* Y3ScO6 (space group R3, #146), +1.6% [0001] uniaxial strain, lateral dimensions fixed: HSE (remark: doubtful) hole mass (harmonic mean over directions) 2.393 m_e
* C14H18Br2At2N2 (space group P-1, #2), at 4.5 gigapascals: r²SCAN (remark: doubtful) hole mass (harmonic mean over directions) 1.263 m_e
* C4H8N10O8 (space group P-1, #2): r2SCAN+D3(BJ) (remark: doubtful) hole mass (harmonic mean over directions) 6.764 m_e
* Na4In4As3P (space group P1, #1): r²SCAN hole mass (harmonic mean over directions) 0.472 m_e